First-principles data

According to r2SCAN molecular dynamics, the recoil ejection of SiF2 from the surface of α-quartz SiO2(0001) with 9.7 geminal silanols per nm², then modified (OH replaced by F: 6.3 per nm²) (single trajectory, recoil energy 17.77 eV, whole SiF2 group kicked along the outward surface normal, 2 Si–O bonds to the surface, group's Si atom 1.28 Å below the topmost atom, 1.44 nm² cell, 0 K) (remark: may be off, as the trajectory didn't conserve energy well) has a backward pull on the SiF2 unit 278.23 fs into the trajectory of 0.60 eV/Å and a backward pull on the SiF2 unit 344.23 fs into the trajectory of 0.76 eV/Å.